DFT results

Calculations on an O atom (bonded to 2 Ga and 1 Zn; 2.82 Å from the defect) at an O vacancy holding one H (charge -1; as H on metal; the missing O was bonded to 3 Ga; nearest metals Ga at 1.5 Å, Ga at 1.9 Å, Ga at 2.0 Å, Zn at 2.5 Å and Zn at 3.4 Å) in non-crystalline Ga-Zn oxide of metal composition Ga:Zn = 1:2 with LAK on r2SCAN geometries (remark: such values missed their lab check; a learned potential made the glass; it may ionize in a larger cell; metals trap two of the electrons, and in HSE06 such forms are almost never as stable as charge +1; the sign means little, as η is near 1) yield a ¹⁷O quadrupolar coupling constant C_Q of 4.89 MHz.

With RPBE, we obtain for a near-interface Ge dangling-bond defect backed by one Ge and two Si at SiO<sub>2</sub> on relaxed Si<sub>0.25</sub>Ge<sub>0.75</sub>(001) (1.4 Å into the Si0.25Ge0.75 from interface 1, total charge 0, reaction: Ge• + NH3 → Ge-NH2 + H) (remark: one path at one site in one model; the released atom ends up bonded, not free; an end point may not be fully relaxed; the path dips below its start; not checked against measurements) a forward barrier height of 1.51 eV.

Calculations on Al(CH<sub>3</sub>)<sub>3</sub>* ⟶ Al(CH<sub>3</sub>)<sub>2</sub>* + CH<sub>3</sub>* on Al/Ni-terminated NiAl(110) with a CH<sub>2</sub>CHCH<sub>2</sub> areal density of 3.2 per nm² (0.94 nm² cell) with RPBE//rev-vdW-DF2 (remark: the saddle has no imaginary mode on a rigid slab) yield a transition-state energy relative to the separately adsorbed products of 0.79 eV.

With r2SCAN ΔSCF on r2SCAN+rVV10 geometries, we obtain for an Al atom (bonded to O and 2 C, and to O of the surface) of intact adsorbed AlMe2(OiPr) on 4H-SiC(0001), with one OH on each top Si atom (coverage 1.02 per nm²) (remark: not checked against measurements; an idealized termination) an Al 2p3/2 core-level shift relative to Al bonded to O and 2 C in gas-phase AlMe2(OiPr) of -1.52 eV, an initial-state part of the Al 2p3/2 shift (relative to Al bonded to O and 2 C in gaseous AlMe2(OiPr)) of -0.32 eV and a ΔBE_fs(Al 2p3/2) relative to Al bonded to O and 2 C in gas-phase AlMe2(OiPr) of -1.20 eV.

Calculations on the polar Pca2₁ phase of HfO<sub>2</sub> with 6.25 cat.% Mg and 12.5 cat.% Ta (stress-free, one quasi-random Hf26Ta4Mg2O64 cell, uniform polarization reversal with the polar and spacer layers swapping roles) with r2SCAN meta-GGA (remark: the same calculation in r2SCAN+rVV10 missed its lab check; real films switch at far lower fields) yield an E<sub>c</sub>,int from the path's maximum slope, forward direction of 12.8 MV/cm and an intrinsic coercive field from the maximum slope of the switching path, backward of 21.2 MV/cm.

With B3LYP-D4/C-PCM, we obtain for the third transition state in the aqueous cleavage of the Ti-N bond of Ti(OH)3-NHTi(OH)3 (a cluster model of the oxidised surface of a nitride of Ti) by H2PO4⁻ (3 further explicit waters, etchant at 1 mol/L, a path on which the metal first binds the new group; at this point: Ti-N breaks) a distance between the central Ti and the leaving N of 3.157 Å and a magnitude of the imaginary vibrational frequency of 52 cm^-1.

With RPBE//rev-vdW-DF2, we obtain for bond scission in Al(CH<sub>3</sub>)<sub>3</sub>* to give Al(CH<sub>3</sub>)<sub>2</sub>* and CH<sub>3</sub>* on Al-terminated Al<sub>3</sub>Ta(110) with a pre-existing I adlayer of 5.7 atoms per nm² (1.4 nm² cell) (remark: an adsorbed state may be short-lived; the layer rearranges into a higher form than its reference, and a lower one may exist; only an estimate, as no saddle converged) a transition-state energy relative to the separately adsorbed products of 0.57 eV.

With r2SCAN meta-GGA, we obtain for an O atom (bonded to 3 Ga; 2.96 Å from the defect) at interstitial H (charge +1; as a hydroxyl; nearest metals Ga at 2.3 Å, In at 2.5 Å, In at 2.5 Å, Ga at 2.6 Å and Ga at 2.8 Å) in a-InGaZnO (In:Ga:Zn = 1:4:1) (remark: not checked against measurements; a learned potential made the glass; without the cell's charged background, about 0.2 eV higher per unit of positive charge; with the core hole its sign may differ) an O 1s XPS binding energy shift (initial-state approximation) referenced to the mean of all O sites in the defect-free film of 0.31 eV and an O 1s BE shift (initial state only, same atom, defective minus pristine) of 0.02 eV.

With TASK, we obtain for N_O with added F near the a-SiO<sub>2</sub>/a-InGaZnO<sub>4</sub> interface (6.5 Å into the amorphous InGaZnO4 from interface 1) (remark: one site in one model; one charge is only metastable; the glass itself may hold the carrier; includes a wider rearrangement of the stack; an unsure charge correction; the same calculation in HSE06 missed its lab check) a (+6/+4) charge transition level above the VBM of amorphous InGaZnO<sub>4</sub> of -0.95 eV.

Calculations on solid C12H24B3N3 (SMILES C1CCN2B(C1)N1CCCCB1N1CCCCB21) (molecular crystal, space group C2/c, 4 formula units per primitive cell, an ordered model of a disordered crystal) with r2SCAN-D4//rev-vdW-DF2 (remark: the same calculation in rev-vdW-DF2 missed its lab check on differences between like compounds) yield an E<sub>sub</sub> (no ZPE or thermal corrections) of 108.6 kJ mol⁻¹, a molar enthalpy of sublimation at T = 298 K, taken as the electronic sublimation energy minus 2RT of 103.6 kJ mol⁻¹ and a dispersion component (D4) of the static energy of sublimation of 77.3 kJ mol⁻¹.

Calculations on the reaction Ta-O-H* + SiCl4 → Ta-O-SiCl3* + HCl (next cycle's ligand exchange; following O-H* + TaCl5 → O-TaCl4* + HCl and then O-TaCl4* + H2O → O-TaCl3(OH)* + HCl and then O-TaCl3(OH)* + H2O → O-TaCl2(OH)2* + HCl and then O-TaCl2(OH)2* + H2O → O-TaCl(OH)3* + HCl and then O-TaCl(OH)3* + H2O → O-Ta(OH)4* + HCl; the grafted Ta is bonded to one O and one OH of the surface) on α-cristobalite SiO2(101) with 4.9 single silanols per nm² (1.63 nm² cell) with RPBE//r2SCAN+rVV10 (remark: not checked against measurements) yield a ΔE<sub>ads</sub> of the pre-reaction complex (negative when bound) of 0.64 eV, an E<sub>rxn</sub> (non-interacting reactants to non-interacting products) of 0.24 eV, an overall reaction energy at the most favourable site found (isolated reactants → isolated products) of -0.02 eV, a reaction energy ΔE from non-interacting reactants to adsorbed products, desorption not included of 0.35 eV and an energy change on desorption of the product molecule (adsorbed → gas) of -0.11 eV.

With r2SCAN+rVV10, we obtain for the reaction La-O + H2 → La-H + H-O of one molecule with one La-O bond in a-LaAlO<sub>3</sub> (at one 2.68 Å bond picked as typical, with the attacked La bonded to 6 O, and the leaving O to 1 Al and 3 La at angles of 92°, 100° and 141° to the bond, before the molecule comes) (remark: a learned potential made the glass) an atoms-in-molecules (AIM) charge on the La undergoing attack of 2.19 e and a Bader charge on the leaving O atom of -1.51 e.

With PBEsol on rescaled r2SCAN geometries, we obtain for a freestanding 3.02-nm-thick (0001)-oriented thin film of hexagonal Mo1 P1 (P-6m2, #187) (19 atomic layers, both faces Mo-terminated, with 5.5 H atoms/nm² adsorbed in an ordered layer on the top face, 300 K, current along [1-100]) (remark: not checked against measurements) a ballistic conductance per unit width at E − E<sub>F</sub> = -0.2 eV of 22.7 G₀/nm, a ballistic conductance per unit width at E − E<sub>F</sub> = -0.1 eV of 22.9 G₀/nm, a ballistic conductance per unit width at E − E<sub>F</sub> = +0.1 eV of 22.1 G₀/nm and a ballistic conductance per unit width at E − E<sub>F</sub> = +0.2 eV of 21.0 G₀/nm.

Calculations on C on As's site next to Sn on In's site in CuAu-I ordered InGaAs2 (P-4m2) (In and Ga in alternate (001) planes (the real alloy is mostly random), charge 0, Cs symmetry) with RPBE at r2SCAN's lattice yield an average C–Ga bond length (2 bonds of the defect C, 64-site supercell, single k-point) of 2.077 Å.

With HSE06 ΔSCF on r2SCAN+rVV10 geometries, we obtain for a surface O atom (bonded to 2 La, and to C of the adsorbate; 1.6 Å above the adsorbate-free surface's top heavy atom) beside reacted hexafluorobutadiene (split into 3 × F (on La) and C4F3 (on La and O)) on bare hexagonal La2O3(0001) (coverage 0.83 per nm²) (remark: its lab check passed, but had no case like this; the substrate's O line converged slowly; other products may be lower; a little less sure, as it converged slowly) a ΔBE(O 1s) vs. the substrate peak of 4.77 eV.

Calculations on an O atom (of a hydroxyl; neighbours Ga at 1.89 Å (which has 4 O), Ga at 2.14 Å (5 O); H at 0.979 Å; 0.98 Å from the defect) at interstitial H (charge +1; as a hydroxyl; nearest metals Ga at 2.3 Å, Ga at 2.6 Å, Ga at 2.7 Å, Ga at 3.1 Å and Ga at 3.3 Å) in non-crystalline Ga-Zn oxide of metal composition Ga:Zn = 2:1 with r2SCAN meta-GGA (remark: such values missed their lab check; a learned potential made the glass; includes a lasting rearrangement of the glass; the sign means little, as η is near 1) yield a ¹⁷O quadrupolar coupling constant C_Q of 6.23 MHz and a quadrupolar asymmetry of 0.86.

With r2SCAN meta-GGA, we obtain for trigonal Al3 Ni2 (P-3m1, #164) (D513 structure, in tension along [0001], other stresses relaxed) a true axial stress σ<sub>t</sub> under 1% tensile strain of 2.86 GPa, a true axial stress σ<sub>t</sub> under 2.5% tensile strain of 6.59 GPa, a true axial stress σ<sub>t</sub> under 5% tensile strain of 11.8 GPa, a true axial stress σ<sub>t</sub> under 7.5% tensile strain of 15.8 GPa, a true axial stress σ<sub>t</sub> under 10% tensile strain of 18.8 GPa and a true axial stress σ<sub>t</sub> under 12.5% tensile strain of 21.1 GPa.

Calculations on the reaction O-H* + GeBr4 → O-GeBr3* + HBr (first ligand exchange) on hydroxylated m-HfO<sub>2</sub>(-111) with 2.3 terminal and 2.3 bridging OH per nm² (1.31 nm² cell) with transition-state theory on HSE06-D3(BJ)//r2SCAN+rVV10 (remark: r2SCAN+rVV10 missed its lab check on barriers; other bonds change too; the products lie above the transition state) yield a log₁₀ of the barrier-crossing rate constant (s⁻¹) from an intermediate at 100 °C of 3.5, a log₁₀ of the barrier-crossing rate constant (s⁻¹) from an intermediate at 200 °C of 5.7, a log₁₀ of the barrier-crossing rate constant (s⁻¹) from an intermediate at 300 °C of 7.1 and a log₁₀ of the barrier-crossing rate constant (s⁻¹) from an intermediate at 400 °C of 8.1.

Calculations on the reaction Al(CH3)3* → Al(CH3)2* + CH3* on Al-terminated γ-TiAl(110) precovered with 3.7 CH3CH(CH3)O per nm² (1.37 nm² cell) with r2SCAN+rVV10//rev-vdW-DF2 (remark: the same calculation in rev-vdW-DF2 missed its lab check on clean surfaces' barriers; the layer rearranges into a higher form than its reference, and a lower one may exist; the search may have missed a lower arrangement of the layer; the barrier may be far too high, as the top wasn't joined to the reactant; no saddle, as the path falls straight to the products; the slab's lower magnetic state isn't used) yield a proposed-path peak energy vs. separately adsorbed products of 1.46 eV and an apparent barrier along the proposed path, referenced to the gas-phase reactant of -0.05 eV.

Calculations on CH<sub>2</sub>CH<sub>2</sub>I on I/Ir(111) at an I precoverage of 4.8 atoms/nm² (1.03 nm² cell) with optB88-vdW//rev-vdW-DF2 (remark: the same calculation in rev-vdW-DF2 missed its lab check on clean surfaces) yield a ΔE<sub>f</sub> (vs. CH<sub>4</sub>(g), HI(g), H<sub>2</sub>(g)) of 1.05 eV and an adsorption energy difference from the bare surface (positive if weaker) of 0.65 eV.

Calculations on a surface Ru atom (bonded to 9 Ru, and to 2 C of the adsorbate; 0.1 Å above the adsorbate-free surface's top heavy atom; one of 2 alike) beside intact adsorbed CpH on bare Ru(0001) (coverage 0.99 per nm²) with r2SCAN+rVV10 yield a shortest Ru–Ru bond length of 2.65 Å, a longest Ru-Ru bond distance of 2.73 Å, a length of the shortest ruthenium–carbon bond to the adsorbate of 2.17 Å and a longest surface–adsorbate Ru–C bond of 2.25 Å.

Calculations on an O atom (bonded to 1 In and 2 Ga; 3.01 Å from the defect) at an O vacancy (charge 0; the missing O was bonded to 2 Ga and 1 Zn; nearest metals Ga at 1.5 Å, Ga at 1.7 Å, Zn at 2.1 Å, Ga at 3.2 Å and In at 3.5 Å) in a-InGaZnO (In:Ga:Zn = 10:1:1) with HSE06 on r2SCAN geometries (remark: such values missed their lab check; a learned potential made the glass; it may ionize in a larger cell) yield a ¹⁷O quadrupolar coupling constant C_Q of 7.01 MHz.

With r2SCAN on r2SCAN+rVV10 geometries, we obtain for a surface W atom (bonded to 10 W, and to 2 C and W of the adsorbate; 0.1 Å above the adsorbate-free surface's top heavy atom) beside intact adsorbed W(CO)6 on bare W(110) (coverage 0.88 per nm²) (remark: partly dissociated, with a bond stretched by over 18%; at best metastable, as a reacted form is lower) a Bader effective charge of tungsten in the ground state of 0.51 e and a final-state partial charge on W from Bader analysis, including the charge of the core hole of -0.07 e.

Calculations on ZrO<sub>2</sub> (orthorhombic, Pca21, polar) with 3.12% of the anions replaced by N and 3.12% by F (stress-free, Zr32O60N2F2 cell, uniform polarization reversal through the tetragonal structure) with HSE06 on r2SCAN+rVV10 geometries yield a theoretical band gap (at the transition state) of 5.25 eV.

Calculations on monoclinic (P21/c) ZrO2 with La on 3.12% of the cation sites, Sc on 3.12% of the cation sites and compensating vacancies on 1.56% of the O sites (stress-free, one quasi-random Zr30LaScO63 cell) with r2SCAN+rVV10 yield a mean static dielectric constant at fixed strain of 20.1, a lowest principal low-frequency permittivity at constant strain, electronic plus ionic of 16.8, an intermediate principal clamped static permittivity ε^S of 21.2 and a maximum principal value of the clamped static dielectric tensor (constant strain) of 22.3.

With GGA-PBEsol, we obtain for an ordered alloy formed by replacing 1 out of every 16 Cu atoms with Ca in Cu (Fm-3m, #225) (neutral Cu15Ca cell of symmetry Im-3m, in tension along [110], other stresses relaxed) (remark: not checked against measurements; earlier instabilities weren't tested) a tensile σ<sub>ideal</sub> (first true-stress peak) of 3.41 GPa, an engineering tensile strain at peak stress of 6.2 % and an ideal tensile strength change (σ<sub>alloy</sub> − σ<sub>host</sub>)/σ<sub>host</sub> of -39.9 %.

Calculations on an N atom (bonded to 4 Ga at 1.93 to 1.97 Å; 3.2 Å from the defect's centre; 5.9 Å into the GaN from the interface at the N face (000-1) of GaN) at an N vacancy (charge -1; 6.0 Å into the GaN from the interface at the N face (000-1) of GaN) in a stack of Si<sub>3</sub>N<sub>4</sub>/GaN (polar faces) with r2SCAN ΔSCF on HSE06 geometries (remark: atoms' shifts narrowly missed their lab check; one small model of the interface) yield a ΔBE(N 1s) vs. the interior average of defect-free GaN of -0.56 eV.

With r2SCAN+rVV10, we obtain for the reaction Hf-O + H2S → Hf-SH + H-O of one molecule with one Hf-O bond in a-HfSiO<sub>4</sub> (at one 2 Å bond picked for a low transition state, with the attacked Hf bonded to 6 O, and the leaving O to 1 Si and 1 Hf at an angle of 164° to the bond, at the transition state) (remark: a learned potential made the glass; other bonds change too; the attacked bond doesn't fully break; a higher saddle may lie on the way) a partial-Hessian imaginary frequency (remaining host atoms fixed) of 423 cm^-1, a d(Hf–O) between the attacked and leaving atoms of 2.15 Å, a distance between the attacked Hf and the S of the molecule of 3.16 Å, a distance between the attacking molecule's sulfur and the transferring hydrogen of 1.50 Å and a distance between the leaving-group oxygen and the transferring hydrogen of 1.35 Å.

With r2SCAN+rVV10, we obtain for wurtzite GaN alloyed with Be and Si at 25% and 25% of the cation sites, respectively (stress-free, one quasi-random Ga24Be12Si12N48 cell, uniform polarization reversal through the layered hexagonal structure) (remark: this method missed its lab check; real films switch at far lower fields) an E<sub>c</sub>,int from the path's maximum slope, forward direction of 42.5 MV/cm and an intrinsic coercive field from the maximum slope of the switching path, backward of 43.3 MV/cm.

Calculations on a Pt-for-Al substitution in α-Al<sub>2</sub>O<sub>3</sub> (charge 0, spin 1/2, about C1 symmetry, nucleus: O with 3 Al at 1.81 to 1.96 Å and 1 Pt at 2.19 Å, 2.19 Å from the atom with the most spin) with r2SCAN on HSE06 geometries yield a ¹⁷O C<sub>Q</sub> of 2.15 MHz and a N↑ − N↓ in the atom's Voronoi cell of 0.159 electrons.

Calculations on Pt on Ta's site in TaN (P-6m2) with PBEsol on r2SCAN geometries (remark: not checked against measurements) yield a solution energy of Pt relative to bulk Pt and bulk Ta of 4.65 eV.

Calculations on the reaction Si-OH + H2S → Si-SH + H2O of one molecule with one Si-OH bond in amorphous SiO<sub>2</sub> containing one OH for every six silicon atoms (simulated as Si<sub>36</sub>O<sub>75</sub>H<sub>6</sub>) (at one 1.62 Å bond picked for a low product, with the attacked Si bonded to 4 O, and the leaving O to 1 H and 1 Si at an angle of 118° to the bond, before the molecule comes) with r2SCAN+rVV10 (remark: the glass is a bond-switching model) yield an atoms-in-molecules (AIM) charge on the Si undergoing attack of 3.25 e and a Bader charge on the leaving O atom of -1.46 e.